Within r2SCAN, a (10-10) slab of Hf<sub>6</sub>PtP<sub>2</sub> (space group P-62m, #189) (12.7 Å thick film) is found to have a nearest-neighbor distance averaged over all atoms of 2.680 angstrom, a film thickness (nucleus to nucleus) of 11.09 angstrom and a shortest nearest-neighbor distance of 2.598 angstrom.
A film, in (001) orientation, of Ba<sub>3</sub>Pd<sub>3</sub>Cu (around 15 Å in thickness, indices relative to the ordered structure's axes, outermost Pd exchanged for Pt) was studied in PBEsol, where its nearest-neighbor distance averaged over all atoms equals 2.794 angstrom, its thickness between the outermost atoms equals 12.84 angstrom and its shortest interatomic distance between a substituted site and the remainder of the film equals 2.722 angstrom.
A (100) slab of NaLiZnO<sub>2</sub> (space group C2/m, #12) (15.8 Å thick film) was studied in HSE06, where its nearest-neighbor distance averaged over all atoms equals 1.980 angstrom, its film thickness (nucleus to nucleus) equals 14.31 angstrom and its shortest nearest-neighbor distance equals 1.896 angstrom.
Within r2SCAN, a (111) slab of BaBi<sub>3</sub> (space group Pm-3m, #221) (11.7 Å thick film) is found to have a nearest-neighbor distance averaged over all atoms of 3.372 angstrom, a film thickness (nucleus to nucleus) of 9.547 angstrom and a shortest nearest-neighbor distance of 3.219 angstrom.